| Crystal | Space group | Method | Result |
|---|---|---|---|
| In6Ir4Sr | I-42m | r2SCAN | Drude plasma frequency 2.25 eV; square root of the mean-square Fermi velocity 2.58 ×10⁵ m/s; figure of merit ρ0λ 27.7 ×10⁻¹⁶ Ω m²; minimum plasma frequency 2.18 eV; max. plasma freq. 2.37 eV; ρλ product along the best axis 25.5 ×10⁻¹⁶ Ω m² |
| CoMoTi2 | Fm-3m | r2SCAN | Drude plasma frequency 5.09 eV; square root of the mean-square Fermi velocity 3.72 ×10⁵ m/s; figure of merit ρ0λ 8.67 ×10⁻¹⁶ Ω m²; spin polarization of the current 0.0 % |
| Tl2AgNpBr8 | P2/m | r²SCAN+U | Drude plasma frequency 1.18 eV; square root of the mean-square Fermi velocity 1.94 ×10⁵ m/s; figure of merit ρ0λ 76.2 ×10⁻¹⁶ Ω m²; minimum plasma frequency 0.88 eV; max. plasma freq. 1.62 eV; ρλ product along the best axis 45.4 ×10⁻¹⁶ Ω m² |
| LaPaRb2Se4 | P2/m | r²SCAN+rVV10 | Drude plasma frequency 0.72 eV; square root of the mean-square Fermi velocity 1.33 ×10⁵ m/s; figure of merit ρ0λ 149 ×10⁻¹⁶ Ω m²; minimum plasma frequency 0.35 eV; max. plasma freq. 0.87 eV; ρλ product along the best axis 106 ×10⁻¹⁶ Ω m² |
| BaSr3Cu | Pm-3m | r2SCAN | Drude plasma frequency 2.46 eV; square root of the mean-square Fermi velocity 3.61 ×10⁵ m/s; figure of merit ρ0λ 33.8 ×10⁻¹⁶ Ω m² |
| CoFe2 | P-3m1 | r2SCAN | Drude plasma frequency 6.10 eV; square root of the mean-square Fermi velocity 6.16 ×10⁵ m/s; figure of merit ρ0λ 10.8 ×10⁻¹⁶ Ω m²; minimum plasma frequency 6.09 eV; max. plasma freq. 6.12 eV; ρλ product along the best axis 10.7 ×10⁻¹⁶ Ω m² |
| Co3GeZr2 | R-3m | r2SCAN | Drude plasma frequency 3.84 eV; square root of the mean-square Fermi velocity 3.64 ×10⁵ m/s; figure of merit ρ0λ 13.0 ×10⁻¹⁶ Ω m²; minimum plasma frequency 3.05 eV; max. plasma freq. 5.07 eV; ρλ product along the best axis 8.20 ×10⁻¹⁶ Ω m² |
| CrGa2U | P2_1/m | r2SCAN | Drude plasma frequency 0.99 eV; square root of the mean-square Fermi velocity 1.44 ×10⁵ m/s; figure of merit ρ0λ 78.4 ×10⁻¹⁶ Ω m²; minimum plasma frequency 0.74 eV; max. plasma freq. 1.26 eV; ρλ product along the best axis 53.2 ×10⁻¹⁶ Ω m² |
| CaPaV2O8 | I-4m2 | r2SCAN | Drude plasma frequency 0.69 eV; square root of the mean-square Fermi velocity 0.91 ×10⁵ m/s; figure of merit ρ0λ 106 ×10⁻¹⁶ Ω m²; minimum plasma frequency 0.68 eV; max. plasma freq. 0.70 eV; ρλ product along the best axis 98.0 ×10⁻¹⁶ Ω m² |
| Au2InSb | Pm | r2SCAN | Drude plasma frequency 7.37 eV; square root of the mean-square Fermi velocity 10.9 ×10⁵ m/s; figure of merit ρ0λ 10.5 ×10⁻¹⁶ Ω m²; minimum plasma frequency 6.53 eV; max. plasma freq. 7.87 eV; ρλ product along the best axis 9.45 ×10⁻¹⁶ Ω m² |
| Cr2Fe3Al3 | Immm | r2SCAN | Drude plasma frequency 2.33 eV; square root of the mean-square Fermi velocity 2.22 ×10⁵ m/s; figure of merit ρ0λ 21.5 ×10⁻¹⁶ Ω m²; minimum plasma frequency 1.19 eV; max. plasma freq. 3.04 eV; ρλ product along the best axis 12.7 ×10⁻¹⁶ Ω m² |
| GeNb2V3 | R-3m | r2SCAN | Drude plasma frequency 3.64 eV; square root of the mean-square Fermi velocity 2.90 ×10⁵ m/s; figure of merit ρ0λ 11.3 ×10⁻¹⁶ Ω m²; minimum plasma frequency 3.57 eV; max. plasma freq. 3.78 eV; ρλ product along the best axis 10.9 ×10⁻¹⁶ Ω m² |
| Au6In2Ti | C2/m | r2SCAN | Drude plasma frequency 4.37 eV; square root of the mean-square Fermi velocity 5.83 ×10⁵ m/s; figure of merit ρ0λ 16.7 ×10⁻¹⁶ Ω m²; minimum plasma frequency 3.90 eV; max. plasma freq. 4.84 eV; ρλ product along the best axis 14.2 ×10⁻¹⁶ Ω m² |
| Ti4W2C3S3 | C2/c | r2SCAN | Drude plasma frequency 2.86 eV; square root of the mean-square Fermi velocity 3.39 ×10⁵ m/s; figure of merit ρ0λ 21.5 ×10⁻¹⁶ Ω m²; minimum plasma frequency 2.24 eV; max. plasma freq. 3.15 eV; ρλ product along the best axis 18.3 ×10⁻¹⁶ Ω m² |
| HfV4W | F-43m | r2SCAN | Drude plasma frequency 2.91 eV; square root of the mean-square Fermi velocity 1.59 ×10⁵ m/s; figure of merit ρ0λ 11.1 ×10⁻¹⁶ Ω m²; spin polarization of the current 3 % |
| Au8BiSn2 | C2/m | r2SCAN | Drude plasma frequency 5.04 eV; square root of the mean-square Fermi velocity 7.20 ×10⁵ m/s; figure of merit ρ0λ 15.2 ×10⁻¹⁶ Ω m²; minimum plasma frequency 4.35 eV; max. plasma freq. 5.60 eV; ρλ product along the best axis 12.8 ×10⁻¹⁶ Ω m² |